Calculated properties

According to MS2, GaSc4Al2N7 [I4mm] (remark: doubtful: it includes the strain energy of another functional's geometry) has a formation energy from the elements of -1.49 eV/atom.